Computed values

Within r²SCAN, Ga2SiO3 in P21 is found to have an energy of formation of -2.02 eV/atom.
Within r²SCAN+rVV10, CaGa2As2 in R-3m is found to have an energy of formation of -0.77 eV/atom.